Simulation summary

| formula | system | theory | remark | result |
|---|---|---|---|---|
| H2 on Si(110) terminated by one H atom per surface Si atom | molecularly adsorbed at 0.80 per nm² | r2SCAN+rVV10 | - | E_def(surface) 0.00 eV; deformation energy of the adsorbate 0.00 eV; adsorbate-surface interaction energy relative to the deformed fragments -0.03 eV; nonlocal correlation contribution to the adsorption energy (dispersion) -0.02 eV; adsorption-induced change in zero-point energy 0.02 eV; ω_max of the adsorbate (harmonic) 4407 cm^-1 |
| AsH3 adsorption on OH- and H-covered Ge(100)-2×1, one OH and one H per dimer, all OH on the same side of the row | molecularly adsorbed at 0.78 per nm² | r2SCAN+rVV10 | - | E_def(surface) 0.03 eV; deformation energy of the adsorbate 0.00 eV; adsorbate-surface interaction energy relative to the deformed fragments -0.34 eV; nonlocal correlation contribution to the adsorption energy (dispersion) -0.17 eV; adsorption-induced change in zero-point energy 0.04 eV; ω_max of the adsorbate (harmonic) 2234 cm^-1 |
| Ta(NtBu)(NEt2)3 adsorbed on hydroxylated rutile SnO2(110), with 4.7 terminal OH and 4.7 bridging OH per nm² | molecularly adsorbed at 0.58 per nm² | r2SCAN+rVV10 | the gap nearly closes, so it's sensitive to the cell and method; at best metastable, as a reacted form is lower in r2SCAN+rVV10 | E_def(surface) 0.14 eV; deformation energy of the adsorbate 0.19 eV; adsorbate-surface interaction energy relative to the deformed fragments -1.48 eV; nonlocal correlation contribution to the adsorption energy (dispersion) -0.91 eV |
| tBuNH2 adsorbed on bare monoclinic HfO2(-111) | molecularly adsorbed at 0.76 per nm² | r2SCAN+rVV10 | - | E_def(surface) 0.35 eV; deformation energy of the adsorbate 0.08 eV; adsorbate-surface interaction energy relative to the deformed fragments -2.19 eV; nonlocal correlation contribution to the adsorption energy (dispersion) -0.45 eV |
| SiMe3Cl adsorbed on α-quartz SiO2(0001) with 9.7 F per nm² | molecularly adsorbed at 0.70 per nm² | r2SCAN+rVV10 | - | E_def(surface) 0.02 eV; deformation energy of the adsorbate 0.01 eV; adsorbate-surface interaction energy relative to the deformed fragments -0.36 eV; nonlocal correlation contribution to the adsorption energy (dispersion) -0.24 eV |
| CpZr(NMe2)3 adsorbed on clean Ta(110) | molecularly adsorbed at 0.81 per nm² | r2SCAN+rVV10 | partly dissociated, with a bond stretched by over 18%; at best metastable, as a reacted form is lower in r2SCAN+rVV10 | E_def(surface) 1.17 eV; deformation energy of the adsorbate 7.41 eV; adsorbate-surface interaction energy relative to the deformed fragments -13.26 eV; nonlocal correlation contribution to the adsorption energy (dispersion) -1.36 eV |
| SiH2(NHtBu)2 adsorbed on bare In0.5Ga0.5As(110) | molecularly adsorbed at 0.51 per nm² | r2SCAN+rVV10 | the alloy is an ordered stand-in | E_def(surface) 0.27 eV; deformation energy of the adsorbate 0.41 eV; adsorbate-surface interaction energy relative to the deformed fragments -1.89 eV; nonlocal correlation contribution to the adsorption energy (dispersion) -0.59 eV |
| CoCp2 adsorbed on GaN(0001), with NH2 on three in four of the top Ga atoms and NH3 on the rest | molecularly adsorbed at 0.95 per nm² | r2SCAN+rVV10 | the slab has an unscreened polarization field | E_def(surface) 0.01 eV; deformation energy of the adsorbate 0.00 eV; adsorbate-surface interaction energy relative to the deformed fragments -0.54 eV; nonlocal correlation contribution to the adsorption energy (dispersion) -0.33 eV |